Relaxed structures from a DFT study of In on Si's site near the interface of amorphous SiO2 on amorphous InGaZnO4

They can include metastable forms and reference structures, such as a clean host or a free molecule. Learned potentials proposed many of the starting structures, and made any amorphous part.

A periodic cell (Ga40In41O300Si69Zn40, net moment 1 μB), relaxed in HSE06:
490
Lattice="11 11 0 -11 11 0 0 0 26.3236" pbc="T T T"
Si -1.578 9.97 0.009
O 7.681 10.089 0.141
Si 9.369 10.162 0.072
O -3.259 9.831 0.176
O -1.062 11.44 0.184
O -4.183 15.834 0.326
O 9.856 11.628 0.351
O 6.761 12.949 0.423
Zn -1.96 13.022 0.425
O 1.584 7.525 0.519
O 4.664 14.768 0.539
O 1.568 18.543 0.516
Zn -2.129 2.183 0.588
Zn 0.42 5.87 0.593
O -6.743 15.161 0.621
Zn 0.432 16.865 0.594
O 2.18 2.502 0.75
Ga 6.29 11.214 0.712
O 2.153 13.543 0.726
O 2.256 10.503 0.826
Ga -4.586 10.996 0.787
O -3.971 12.688 0.773
In -5.628 5.804 0.882
O -8.718 10.479 0.853
O -1.491 6.089 0.967
In 5.406 6.1 1.105
O -4.39 7.462 1.058
O -1.446 17.157 1.071
O 6.657 7.746 1.183
O -0.926 8.998 1.151
O -0.969 20.142 1.177
In -2.44 7.646 1.809
Ga 0.94 8.701 1.949
In -2.353 18.733 1.897
Ga 0.952 19.744 1.939
O -1.831 14.215 1.968
Zn 2.979 14.905 1.984
Zn 2.822 3.978 2.109
O -1.975 3.252 2.185
O 0.985 4.772 2.214
In -9.076 12.024 2.222
In 1.933 12.024 2.193
O 1.059 15.776 2.182
O -4.976 10.646 2.521
O 6.028 10.803 2.463
O 4.307 16.423 2.659
O 4.342 5.46 2.769
Zn -6.435 9.369 2.776
Zn 4.61 9.405 2.756
Ga -0.293 14.619 2.822
Ga -0.351 3.619 2.893
O -8.282 8.482 2.878
O 2.73 8.477 2.87
Zn -3.214 13.338 2.928
O 0.001 7.482 3.117
O -10.232 10.293 3.113
O 0.751 10.27 3.091
O -5.057 13.845 3.144
O -0.015 18.537 3.112
O 5.971 13.848 3.187
O 0.422 2.021 3.308
O 0.45 13.017 3.292
O 3.509 10.947 3.399
O -7.489 10.97 3.414
O 3.115 13.546 3.438
Zn 7.832 13.513 3.468
O -7.911 13.578 3.466
O -2.852 8.538 3.619
O 8.164 8.593 3.705
Zn 7.396 10.335 3.847
Ga 5.527 15.518 3.791
Zn 3.65 17.987 3.778
O -4.007 5.609 3.93
Zn 3.645 7.037 3.861
Zn -3.58 10.289 3.88
Ga -5.436 15.496 3.857
O -3.999 16.626 3.921
Zn 0.779 16.922 3.901
Zn 0.761 5.91 3.973
In 5.024 12.225 4.03
O -2.502 11.911 4.09
In -5.948 12.207 4.061
Ga -8.779 9.888 4.201
Ga 2.209 9.88 4.178
O 8.546 11.866 4.229
O -5.884 8.205 4.327
O 5.147 8.239 4.306
O -0.67 4.526 4.528
O -0.657 15.513 4.459
In -0.424 11.648 4.593
In -0.38 0.639 4.658
In -1.08 8.158 4.756
In -1.057 19.171 4.806
Zn -4.178 7.394 4.854
Zn 6.845 7.396 4.894
O 2.397 17.128 4.941
O 2.391 6.128 4.975
Ga -8.463 13.206 5.194
Ga 2.521 13.195 5.161
O -4.804 10.912 5.299
O 6.174 10.926 5.276
In -2.596 15.894 5.327
In -2.62 4.95 5.397
O -9.295 11.567 5.415
O 1.679 11.561 5.393
O -6.27 15.583 5.494
O 4.733 15.571 5.454
O 7.273 14.172 5.595
O -8.397 9.02 5.734
O 2.561 9.017 5.723
O -0.574 9.88 5.653
O -3.812 14.22 5.658
O -0.454 20.856 5.721
O -2.439 6.966 5.82
O -2.405 17.912 5.816
O -6.779 12.858 5.914
O 4.211 12.869 5.906
Zn -5.952 9.313 6.013
Zn 5.091 9.346 5.998
O 0.155 7.04 6.117
O 0.179 18.008 6.102
O 1.835 14.552 6.249
O -0.918 1.868 6.318
O 1.838 3.56 6.276
Ga 3.121 4.974 6.328
In -3.137 12.297 6.289
O -0.969 12.872 6.255
Zn -0.155 14.649 6.318
Ga 3.122 15.972 6.291
Zn -0.155 3.66 6.371
In 7.909 12.263 6.359
Ga 1.871 18.53 6.535
Ga 1.854 7.536 6.558
Ga 5.626 14.537 6.746
Ga -5.37 14.566 6.799
O -4.772 7.972 6.991
O 6.242 7.968 6.976
O -1.577 4.811 7.298
In -9.02 10.489 7.276
In 1.977 10.496 7.258
O -1.578 15.773 7.267
O -2.871 10.575 7.45
O 2.954 6.384 7.477
Ga -1.015 6.651 7.524
Zn -1.008 9.878 7.545
O 8.17 10.53 7.462
O 2.973 17.376 7.452
Ga -1.017 17.608 7.489
O -6.771 10.159 7.58
O 4.233 10.157 7.558
Ga 4.479 11.981 7.648
O -4.914 12.854 7.63
O 6.101 12.852 7.601
Zn -0.965 20.831 7.6
O -4.43 4.921 7.68
Ga -6.524 11.98 7.671
O -4.456 15.949 7.755
Ga -3.49 8.902 7.904
Ga 7.529 8.868 7.912
O -7.045 14.897 7.92
O 3.962 14.886 7.889
O -1.797 8.171 8.242
O 1.573 8.637 8.209
O -8.284 12.264 8.195
O 2.718 12.257 8.183
O -1.786 19.125 8.239
O 1.565 19.623 8.194
Zn -0.693 12.662 8.307
Zn -0.67 1.656 8.356
Zn -5.291 6.646 8.409
Zn 5.707 6.654 8.432
O 0.275 10.997 8.415
O 8.458 13.241 8.448
O -2.546 13.25 8.438
Ga 2.359 14.016 8.448
Ga 2.364 3.02 8.484
O -10.706 10.988 8.466
Ga -3.06 4.04 8.612
Ga -3.055 15.045 8.608
O 0.531 3.266 8.743
O 0.528 14.25 8.722
O 0.336 6.185 8.798
O 0.347 17.156 8.768
In 2.284 6.974 9.427
Ga -4.205 12.495 9.393
Ga 6.781 12.5 9.398
In 2.277 17.964 9.403
O -6.661 7.642 9.502
O 4.346 7.646 9.511
O -4.162 9.141 9.615
O 6.84 9.131 9.613
Ga -0.234 4.694 9.666
In -6.262 9.621 9.736
In 4.737 9.625 9.715
O -5.995 11.713 9.699
O 5.008 11.718 9.668
Ga -0.232 15.678 9.65
Zn -6.186 15.091 9.841
Zn 4.797 15.082 9.814
O -2.066 4.885 9.937
O -4.394 14.309 9.947
O 6.594 14.316 9.929
O -2.061 15.9 9.925
Zn 0.893 9.635 9.976
Zn 0.904 20.641 10.003
O 3.091 14.013 10.238
O -7.9 14.018 10.268
O -4.694 6.157 10.433
O -4.698 17.16 10.466
O 3.493 5.563 10.585
O 3.492 16.552 10.56
O 2.841 10.12 10.733
O -8.162 10.121 10.759
O -3.346 11.732 10.824
O 7.645 11.732 10.822
In -2.664 9.718 10.908
In 8.328 9.714 10.919
O 10.292 10.347 10.874
O -0.702 10.353 10.851
In -7.847 12.119 11.018
In 3.134 12.116 10.99
O 1.38 7.995 11.107
O 1.381 18.986 11.094
Ga -3.068 5.834 11.23
Ga -3.063 16.834 11.234
O 0.529 4.966 11.328
Ga -6.221 6.73 11.309
Ga 4.782 6.734 11.34
O 0.526 15.966 11.312
O -1.234 13.499 11.446
O -1.229 2.49 11.454
Zn 2.363 4.285 11.539
Zn 2.355 15.278 11.511
O -2.003 7.251 11.688
O -2.01 18.262 11.688
In -3.261 13.647 11.814
In 7.744 13.642 11.816
Ga -0.409 0.885 11.881
Ga -0.416 11.892 11.86
O 1.287 1.579 12.009
O -6.248 8.486 12.048
O 1.281 12.581 11.99
O 4.743 8.491 12.067
O 5.729 13.483 12.349
In 0.127 17.9 12.35
In 0.134 6.895 12.363
O -5.274 13.493 12.363
Zn -0.432 3.827 12.626
O -3.395 4.616 12.572
Zn -0.428 14.828 12.617
O -3.387 15.619 12.582
In -8.302 8.905 12.727
In 2.695 8.911 12.728
O -3.416 9.488 12.822
O 7.574 9.485 12.831
O 4.581 5.703 13.081
O -7.381 12.129 13.083
O 3.615 12.116 13.051
O 4.573 16.698 13.055
O 2.204 6.851 13.386
O -1.063 11.032 13.427
O 9.934 11.029 13.444
O 2.463 15.155 13.439
O 2.201 17.846 13.377
O 2.471 4.166 13.47
Zn -2.476 7.898 13.529
Ga -5.235 9.185 13.514
Ga 5.753 9.188 13.536
Si 5.12 12.525 13.534
Zn -2.484 18.898 13.537
Si -5.869 12.529 13.551
O -0.729 5.481 13.674
O -0.584 8.377 13.713
O -5.06 11.122 13.672
O 5.931 11.121 13.675
O -0.739 16.484 13.654
O -0.589 19.371 13.714
O -9.623 10.114 13.761
O 1.38 10.129 13.756
Zn -3.082 11.191 13.808
Zn 7.911 11.187 13.81
Si 3.133 5.619 13.901
In -5.025 15.212 13.895
In 5.958 15.208 13.874
Si 3.125 16.605 13.876
In 1.922 2.058 14.011
In 1.923 13.046 13.991
O -2.755 13.093 14.019
O 8.238 13.088 14.021
O -0.121 13.679 14.148
O -0.13 2.673 14.155
Si -0.149 9.868 14.156
Si -0.152 20.859 14.164
O -4.329 7.739 14.372
O 6.664 7.759 14.407
O -6.904 9.21 14.497
O 4.086 9.193 14.524
O -5.855 13.527 14.789
O 5.111 13.532 14.766
Si -1.519 2.536 14.986
Si -1.511 13.543 14.979
Si -1.223 5.439 15.21
Si -1.223 16.449 15.193
O -2.331 6.628 15.411
O -2.332 17.634 15.402
O -4.626 5.284 15.499
O 3.437 5.645 15.486
O -1.879 15.02 15.546
O -4.628 16.299 15.519
O 3.431 16.603 15.461
O -1.889 4.012 15.553
Si -3.98 6.71 15.592
Si -3.977 17.723 15.617
O -0.603 10.021 15.72
O -0.61 21.009 15.729
O -8.896 12.988 15.982
O 2.133 12.967 15.959
Si -6.929 9.667 16.065
Si 4.07 9.659 16.089
O 0.047 16.711 16.136
O -1.263 1.534 16.223
O 0.04 5.68 16.17
O -1.251 12.543 16.217
O -5.594 10.548 16.289
O 5.393 10.566 16.276
O -3.079 10.772 16.431
O 7.911 10.761 16.444
O -8.227 10.503 16.499
O 2.759 10.476 16.527
Si -1.474 11.006 16.652
Si 9.518 10.996 16.658
Si 3.621 5.099 17.003
O -4.351 7.383 17.005
O 6.682 7.386 17.044
O -6.591 14.714 17.028
Si 3.595 16.073 16.984
O -6.79 8.41 17.051
O 4.249 8.43 17.105
Si -8.517 11.976 17.142
Si 2.484 11.967 17.137
O 4.399 14.699 17.052
Si -4.462 11.152 17.239
Si 6.524 11.162 17.232
O -4.682 12.744 17.412
O 6.32 12.756 17.394
O 2.127 4.929 17.62
O 2.098 15.911 17.597
Si 0.604 16.521 17.624
Si 0.613 5.481 17.651
Si -5.746 7.455 17.822
Si 5.293 7.47 17.873
Si -6.029 13.513 17.921
Si 4.968 13.495 17.932
O 4.454 17.07 17.927
O 4.492 6.08 17.959
O -7.207 12.41 18.009
O 3.798 12.385 18.008
O -1.077 10.769 18.188
O 9.915 10.757 18.193
O -9.713 11.868 18.223
O 1.277 11.907 18.209
O 0.604 6.948 18.331
O 0.643 18.008 18.27
O -0.349 4.504 18.514
O -0.398 15.578 18.481
O -4.455 10.465 18.701
O 6.491 10.497 18.704
Si -0.07 11.716 19.043
Si -0.058 0.67 19.058
O -0.858 2.046 19.326
O -5.27 8.011 19.267
O 5.772 8.043 19.32
O -0.897 13.087 19.259
O -5.643 14.13 19.371
O 5.36 14.067 19.403
O 2.64 8.049 19.632
O 2.672 19.154 19.582
Si -0.663 14.6 19.737
Si 1.257 18.378 19.702
Si -0.595 3.554 19.792
Si 1.182 7.357 19.764
Si -5.04 9.509 19.855
Si 5.909 9.57 19.881
O 4.39 9.92 20.334
O 3.15 4.087 20.439
O -6.527 9.944 20.354
O 0.199 8.422 20.469
O -10.719 10.978 20.465
O 0.286 11.053 20.465
O 3.11 14.852 20.487
O 1.511 17.008 20.497
O 0.261 19.344 20.529
Si -6.272 14.862 20.645
O -1.902 15.128 20.649
O 0.706 3.519 20.74
O -1.84 4.086 20.703
O 1.327 6.047 20.695
O 0.626 14.553 20.692
Si 4.702 14.799 20.663
O 5.179 16.339 20.835
O 5.323 5.353 20.893
Si -7.594 8.849 20.855
Si 3.368 8.798 20.874
Si 1.799 15.548 21.086
Si 1.814 4.587 21.16
O -4.103 9.518 21.158
O 6.796 9.765 21.205
Si 0.646 9.737 21.309
Si 0.676 20.693 21.337
O -6.926 7.664 21.748
O -8.743 9.624 21.684
O 2.217 9.594 21.682
O 4.064 7.634 21.778
O -6.031 13.962 21.954
O 5.041 13.996 22.017
Si -6.001 6.38 22.052
Si 5.067 6.405 22.089
Si -2.211 14.97 22.23
Si -2.127 3.94 22.285
O -4.511 6.87 22.383
O 6.505 7.011 22.431
O -4.82 11.697 22.353
O -3.456 13.986 22.437
Si -4.166 10.253 22.619
O 7.61 13.993 22.558
O -2.07 7.97 22.743
O -0.126 9.777 22.704
Si 6.839 10.357 22.724
O 1.901 15.747 22.68
O -0.087 20.758 22.737
O 2.022 4.666 22.764
O 6.146 11.812 22.834
Si -4.856 13.241 22.799
O -2.047 19.012 22.871
O -0.782 3.438 23.017
O -2.436 5.375 23.022
O 8.421 10.589 23.032
Si 6.168 13.402 22.99
O -0.869 14.472 22.988
O -2.523 16.398 22.96
O -2.62 10.519 23.069
Si -3.13 6.844 23.166
Si -3.124 17.876 23.232
O 4.35 16.573 23.327
O 4.465 5.556 23.369
Si -1.523 9.381 23.354
Si -1.502 20.452 23.402
O -4.891 9.366 23.741
O 6.176 9.366 23.783
Si 3.018 5.086 23.948
Si 2.889 16.106 23.887
O -5.186 13.294 24.352
O 5.805 13.843 24.509
Si -0.371 3.508 24.582
Si -0.512 14.554 24.563
O 2.46 6.387 24.746
O 2.324 17.407 24.69
O 0.831 2.452 24.799
O -3.404 6.934 24.769
O 2.921 14.761 24.802
O -3.408 17.93 24.841
O 3.121 3.737 24.91
O -1.268 9.223 24.933
O 0.656 13.479 24.875
O -1.271 20.443 24.991
O -8.139 9.135 25.071
O 2.824 9.156 25.053
O -7.949 11.961 25.138
O 2.909 11.993 25.066
O -0.062 5.003 25.163
O -0.206 16.028 25.196
O -1.793 3.229 25.343
O -1.972 14.271 25.289
Si 2.187 13.434 25.429
Si 2.299 2.387 25.467
In -4.824 8.438 25.532
In -2.29 5.299 25.608
In 6.24 8.55 25.6
Si 2.782 7.657 25.712
Si 2.746 18.621 25.683
Si 3.188 10.562 25.838
In -2.367 16.319 25.809
Si -7.745 10.507 25.891
O -6.704 7.281 26.13
In -5.069 14.12 26.105
Si 5.97 14.232 26.068
O 4.334 7.441 26.222
O 4.815 10.435 26.209
O -4.126 4.588 26.25
O -6.124 10.307 26.275

A periodic cell (Ga40In41O300Si69Zn40, charge -1), relaxed in HSE06:
490
Lattice="11 11 0 -11 11 0 0 0 26.3236" pbc="T T T"
Si -1.594 9.991 0.012
Si 9.338 10.127 0.086
O -3.277 9.85 0.169
O 7.651 10.043 0.15
O -1.097 11.464 0.196
O -4.153 15.804 0.334
O 9.813 11.594 0.38
O 6.734 12.923 0.417
Zn -2.046 13.035 0.379
O 1.575 7.513 0.522
O 4.655 14.766 0.543
O 1.569 18.529 0.52
Zn -2.146 2.167 0.577
Zn 0.447 5.835 0.572
Zn 0.418 16.865 0.599
O 2.168 2.466 0.689
Ga 6.267 11.182 0.706
O 2.149 13.524 0.715
O -6.743 15.247 0.66
O -8.731 10.457 0.843
O 2.186 10.473 0.817
Ga -4.606 11.024 0.775
O -4.028 12.724 0.789
In -5.613 5.8 0.899
O -1.465 6.083 0.958
In 5.324 5.997 1.089
O -4.366 7.452 1.062
O -0.932 9.017 1.146
O -1.452 17.155 1.079
O 6.577 7.699 1.207
O -1.005 20.104 1.189
In -2.409 7.638 1.808
Ga 0.949 8.719 1.93
O -1.822 14.209 1.947
In -2.438 18.703 1.873
Ga 0.946 19.735 1.935
Zn 2.915 3.966 2.007
Zn 2.98 14.896 1.969
O -1.96 3.257 2.159
O 1.015 4.755 2.197
In -9.073 12.031 2.195
In 1.919 12.017 2.186
O 1.066 15.765 2.178
O -4.98 10.65 2.512
O 6.027 10.801 2.47
Zn 4.611 9.394 2.747
O 4.312 16.421 2.665
Zn -6.434 9.374 2.765
Ga -0.298 14.616 2.812
Ga -0.331 3.618 2.87
O 4.35 5.576 2.895
O -8.268 8.481 2.872
O 2.724 8.493 2.881
Zn -3.235 13.358 2.883
O 0.003 7.491 3.108
O -10.234 10.287 3.102
O 0.738 10.279 3.098
O 0.027 18.526 3.123
O 5.983 13.848 3.188
O -5.046 13.874 3.216
O 0.421 2.014 3.294
O 0.468 13.031 3.312
O -7.489 10.972 3.406
O 3.502 10.953 3.384
O 3.125 13.549 3.431
Zn 7.844 13.51 3.433
O -7.917 13.574 3.44
O -2.846 8.544 3.607
O 8.161 8.581 3.701
Zn 7.404 10.331 3.838
Ga 5.531 15.514 3.793
Zn 3.655 17.99 3.775
O -4.002 5.606 3.911
Zn 0.81 5.908 3.903
Zn 3.651 7.081 3.912
Zn -3.571 10.302 3.858
Ga -5.453 15.546 3.872
Zn 0.8 16.907 3.894
In 5.021 12.225 4.02
O -3.981 16.639 3.97
O -2.511 11.934 4.076
In -5.955 12.218 4.054
Ga -8.777 9.887 4.186
Ga 2.204 9.888 4.178
O 8.55 11.872 4.207
O -5.878 8.209 4.325
O 5.155 8.3 4.349
O -0.656 4.535 4.506
O -0.649 15.514 4.458
In -0.381 0.637 4.64
In -0.438 11.654 4.582
Zn -4.171 7.4 4.823
In -1.075 8.153 4.753
In -1.047 19.161 4.782
Zn 6.847 7.405 4.907
O 2.41 17.127 4.947
O 2.362 6.166 5.019
Ga 2.509 13.194 5.145
Ga -8.473 13.21 5.166
O -4.796 10.919 5.292
O 6.206 10.963 5.283
In -2.582 15.9 5.338
In -2.602 4.957 5.371
O -9.306 11.569 5.409
O 1.667 11.563 5.394
O -6.268 15.586 5.529
O 4.741 15.569 5.458
O -0.638 9.896 5.646
O 7.279 14.191 5.605
O -8.402 9.027 5.728
O 2.522 9.026 5.732
O -3.787 14.238 5.722
O -0.489 20.86 5.707
O -2.457 6.969 5.808
O -2.383 17.925 5.844
O -6.801 12.843 5.909
O 4.194 12.853 5.896
Zn -5.939 9.325 6.004
Zn 5.126 9.381 6.012
O 0.19 18.021 6.109
O 0.13 7.074 6.15
O 1.837 14.55 6.249
O -0.925 1.876 6.303
O 1.837 3.557 6.268
Zn -0.154 3.668 6.342
Ga 3.115 4.974 6.336
In -3.145 12.295 6.275
In 7.899 12.262 6.337
O -0.973 12.874 6.257
Zn -0.155 14.649 6.311
Ga 3.128 15.967 6.295
Ga 1.884 18.532 6.531
Ga 1.848 7.524 6.555
Ga 5.644 14.551 6.749
Ga -5.356 14.583 6.82
O -4.782 7.982 7.001
O 6.253 7.976 6.99
O -1.578 4.818 7.295
In -9.022 10.497 7.265
In 1.97 10.497 7.258
O -1.566 15.779 7.284
O 2.942 6.377 7.498
Ga -1.026 6.659 7.543
Zn -1.028 9.889 7.54
O -2.893 10.598 7.485
O 8.159 10.55 7.487
O 2.98 17.375 7.456
Ga -1.019 17.626 7.482
O -6.768 10.165 7.574
O 4.238 10.166 7.555
Ga 4.472 11.993 7.637
O -4.924 12.859 7.636
O 6.095 12.863 7.597
Zn -0.973 20.844 7.585
O -4.438 4.93 7.703
Ga -6.533 11.99 7.657
O -4.46 15.963 7.793
Ga -3.504 8.913 7.908
Ga 7.539 8.875 7.923
O -7.049 14.89 7.937
O 3.961 14.882 7.889
O 1.585 8.644 8.232
O -8.287 12.258 8.216
O 2.716 12.252 8.196
O 1.582 19.633 8.2
Zn -0.671 1.663 8.332
O -1.814 8.18 8.252
Zn -0.697 12.667 8.3
O -1.776 19.142 8.26
Zn -5.295 6.656 8.411
Zn 5.715 6.667 8.449
O 0.265 10.998 8.41
O 8.457 13.247 8.443
Ga 2.358 14.015 8.447
Ga 2.363 3.016 8.492
O -10.71 10.992 8.455
O -2.546 13.254 8.455
Ga -3.052 4.046 8.605
Ga -3.046 15.047 8.611
O 0.532 3.267 8.747
O 0.53 14.252 8.727
O 0.324 6.197 8.822
O 0.345 17.17 8.773
In 2.286 6.976 9.436
Ga -4.202 12.49 9.389
Ga 6.79 12.498 9.385
In 2.277 17.965 9.403
O -6.664 7.645 9.512
O 4.349 7.65 9.524
O -4.173 9.135 9.624
O 6.838 9.127 9.622
Ga -0.231 15.687 9.643
Ga -0.231 4.692 9.67
In -6.269 9.627 9.722
In 4.736 9.632 9.703
O -5.994 11.714 9.709
O 5.014 11.721 9.667
Zn -6.185 15.089 9.84
Zn 4.802 15.083 9.808
O -2.064 4.879 9.942
O 6.599 14.313 9.931
O -2.058 15.894 9.941
Zn 0.895 9.629 9.968
O -4.395 14.305 9.956
Zn 0.907 20.639 9.989
O 3.095 14.014 10.239
O -7.902 14.019 10.28
O -4.693 6.159 10.439
O -4.692 17.168 10.486
O 3.497 5.566 10.597
O 3.495 16.552 10.561
O 2.848 10.119 10.74
O -8.162 10.12 10.765
O -3.346 11.73 10.829
O 7.65 11.731 10.817
In -2.664 9.716 10.898
In 8.334 9.713 10.912
O -0.698 10.344 10.853
O 10.3 10.341 10.875
In -7.838 12.117 11.018
In 3.142 12.116 10.986
O 1.385 7.995 11.121
O 1.383 18.986 11.098
Ga -3.067 5.834 11.23
Ga -3.058 16.833 11.244
O 0.533 4.961 11.334
Ga -6.221 6.732 11.31
O 0.528 15.964 11.311
Ga 4.784 6.736 11.351
O -1.227 2.485 11.457
Zn 2.37 4.287 11.549
O -1.232 13.491 11.452
Zn 2.358 15.279 11.51
O -2.001 7.25 11.687
O -2.003 18.26 11.695
In 7.745 13.646 11.803
In -3.261 13.652 11.804
Ga -0.403 0.881 11.877
Ga -0.413 11.885 11.855
O 1.291 1.573 12.015
O 1.285 12.573 11.99
O -6.25 8.48 12.062
O 4.742 8.486 12.085
In 0.13 17.897 12.348
In 0.136 6.891 12.365
O -5.269 13.494 12.378
O 5.735 13.48 12.354
Zn -0.429 3.82 12.626
O -3.395 4.615 12.573
Zn -0.424 14.823 12.613
O -3.382 15.618 12.592
In -8.302 8.904 12.724
In 2.696 8.911 12.732
O -3.418 9.486 12.814
O 7.575 9.484 12.825
O 4.582 5.7 13.095
O -7.378 12.128 13.088
O 3.62 12.116 13.052
O 4.575 16.694 13.059
O 2.204 6.848 13.4
O -1.059 11.028 13.426
O 9.941 11.026 13.444
O 2.465 15.152 13.44
O 2.203 17.843 13.38
O 2.471 4.164 13.481
Zn -2.476 7.902 13.524
Ga -5.234 9.184 13.518
Ga 5.755 9.187 13.543
Si 5.124 12.524 13.539
Zn -2.481 18.902 13.538
Si -5.867 12.528 13.561
O -0.748 5.476 13.663
O -0.584 8.373 13.716
O -5.058 11.121 13.679
O 5.934 11.12 13.684
O -0.738 16.479 13.652
O -0.586 19.368 13.719
O -9.618 10.109 13.771
O 1.382 10.124 13.769
Zn -3.079 11.195 13.778
Zn 7.916 11.189 13.788
Si 3.134 5.617 13.913
In -5.022 15.208 13.901
In 5.962 15.207 13.875
Si 3.127 16.601 13.877
In 1.924 2.055 14.014
In 1.925 13.04 13.989
O -2.752 13.091 14.019
O 8.241 13.084 14.017
O -0.127 2.673 14.162
Si -0.15 9.864 14.16
O -0.117 13.676 14.151
Si -0.148 20.856 14.168
O -4.318 7.745 14.381
O 6.675 7.766 14.419
O -6.9 9.21 14.506
O 4.09 9.198 14.535
O -5.857 13.526 14.801
O 5.114 13.533 14.77
Si -1.519 2.531 14.985
Si -1.508 13.538 14.979
Si -1.226 5.431 15.203
Si -1.218 16.444 15.191
O -2.325 6.624 15.425
O -2.325 17.629 15.409
O -4.625 5.288 15.499
O 3.439 5.641 15.499
O -1.875 15.016 15.548
O -4.625 16.3 15.523
O 3.434 16.6 15.463
O -1.895 4.006 15.551
Si -3.973 6.711 15.599
Si -3.969 17.722 15.624
O -0.614 10.015 15.722
O -0.613 21.006 15.731
O -8.892 12.985 15.986
O 2.14 12.961 15.958
O 0.057 5.658 16.138
Si -6.927 9.668 16.072
Si 4.075 9.66 16.099
O 0.058 16.705 16.128
O -1.265 1.529 16.223
O -1.251 12.538 16.216
O -5.598 10.557 16.297
O 5.395 10.571 16.294
O -8.228 10.499 16.506
O 2.762 10.472 16.541
O -3.084 10.77 16.455
O 7.912 10.755 16.466
Si -1.478 11.003 16.657
Si 9.519 10.993 16.664
Si 3.621 5.102 17.018
O -4.346 7.382 17.013
Si 3.601 16.074 16.987
O 6.692 7.381 17.055
O -6.784 8.413 17.06
O 4.26 8.426 17.108
Si -8.514 11.975 17.148
Si 2.487 11.967 17.142
O -6.595 14.715 17.052
O 4.405 14.701 17.057
Si -4.467 11.157 17.253
Si 6.528 11.163 17.251
O -4.683 12.749 17.426
O 6.324 12.758 17.406
O 2.124 4.945 17.635
Si 0.608 5.496 17.633
O 2.104 15.914 17.6
Si 0.607 16.517 17.619
Si -5.741 7.457 17.83
Si 5.302 7.47 17.882
Si -6.031 13.512 17.942
Si 4.971 13.497 17.94
O 4.46 17.071 17.93
O 4.497 6.082 17.97
O -7.206 12.405 18.017
O 3.799 12.388 18.014
O -1.069 10.764 18.19
O 9.924 10.754 18.197
O -9.71 11.869 18.229
O 1.279 11.914 18.212
O 0.587 6.987 18.266
O 0.637 18.005 18.264
O -0.368 4.53 18.493
O -0.393 15.57 18.469
O -4.474 10.47 18.715
O 6.495 10.506 18.726
Si -0.069 11.719 19.044
Si -0.058 0.679 19.06
O -0.864 2.058 19.298
O -5.27 8.012 19.276
O 5.778 8.049 19.326
O -0.902 13.087 19.254
O -5.648 14.115 19.396
O 5.359 14.069 19.411
O 2.625 8.082 19.589
O 2.659 19.136 19.592
Si 1.168 7.384 19.702
Si -0.659 14.599 19.731
Si 1.231 18.38 19.703
Si -0.607 3.567 19.767
Si -5.057 9.512 19.869
Si 5.904 9.574 19.897
O 4.379 9.923 20.327
O 0.186 8.432 20.436
O -6.549 9.933 20.361
O 3.157 4.081 20.466
O -10.723 11 20.475
O 0.284 11.06 20.467
O 3.112 14.901 20.462
O 1.454 17.016 20.518
O 0.234 19.367 20.503
O 1.319 6.046 20.581
O -1.891 15.14 20.637
O 0.701 3.529 20.701
O -1.853 4.088 20.681
O 0.64 14.539 20.675
Si 4.699 14.808 20.667
Si -6.264 14.855 20.675
O 5.204 16.337 20.846
O 5.336 5.35 20.898
Si -7.612 8.835 20.865
Si 3.354 8.797 20.851
Si 1.797 4.611 21.119
Si 1.79 15.556 21.085
O -4.122 9.53 21.171
O 6.771 9.761 21.234
Si 0.635 9.733 21.299
Si 0.653 20.7 21.336
O 4.04 7.621 21.74
O -8.767 9.607 21.689
O 2.205 9.584 21.669
O -6.936 7.651 21.753
O -6.011 13.968 21.988
O 4.999 13.989 22.021
Si -5.996 6.377 22.062
Si 5.038 6.395 22.093
Si -2.207 14.975 22.219
Si -2.146 3.937 22.262
O -4.513 6.88 22.398
O -4.837 11.701 22.397
O -3.428 13.96 22.408
O 6.458 7.019 22.479
O 7.571 14.011 22.52
Si -4.174 10.259 22.637
O 1.932 4.771 22.712
O -0.133 9.765 22.695
O 1.912 15.738 22.678
O -0.119 20.755 22.73
O -2.074 7.971 22.755
Si 6.812 10.357 22.755
O 6.128 11.819 22.843
Si -4.832 13.252 22.84
O -2.554 16.401 22.933
O -2.08 19.014 22.867
O -0.815 3.403 22.994
O -2.433 5.374 22.997
Si 6.144 13.41 22.988
O -0.846 14.514 22.966
O -2.621 10.525 23.062
O 8.396 10.589 23.055
Si -3.127 6.837 23.174
Si -3.147 17.871 23.244
O 4.401 5.542 23.343
O 4.359 16.559 23.33
Si -1.529 9.385 23.357
Si -1.528 20.446 23.41
O -4.88 9.353 23.755
O 6.144 9.385 23.825
Si 2.954 5.054 23.919
Si 2.901 16.082 23.89
O -5.095 13.335 24.395
O 5.801 13.862 24.508
Si -0.496 14.56 24.546
Si -0.415 3.447 24.566
O 3.017 3.633 24.724
O 2.34 17.375 24.707
O 0.748 2.356 24.797
O 2.42 6.34 24.768
O -3.397 6.911 24.778
O 0.666 13.473 24.841
O 2.938 14.729 24.789
O -1.274 9.244 24.936
O -3.401 17.925 24.854
O 2.787 9.132 25.044
O -1.281 20.432 24.996
O -8.138 9.102 25.065
O -7.985 11.909 25.089
O 2.89 11.961 25.067
O -0.087 4.934 25.164
O -1.952 14.259 25.247
O -0.193 16.024 25.202
O -1.853 3.192 25.31
Si 2.254 2.341 25.402
Si 2.185 13.411 25.417
In -2.288 5.273 25.622
In -4.813 8.437 25.551
In 6.197 8.485 25.613
Si 2.765 7.627 25.703
Si 2.754 18.597 25.694
Si 3.149 10.528 25.844
In -2.379 16.279 25.828
Si -7.761 10.484 25.877
O -6.695 7.27 26.147
Si 5.961 14.222 26.075
O 4.316 7.43 26.193
In -5.249 14.164 26.17
O -4.123 4.568 26.28
O -6.139 10.3 26.274
O 4.763 10.411 26.253
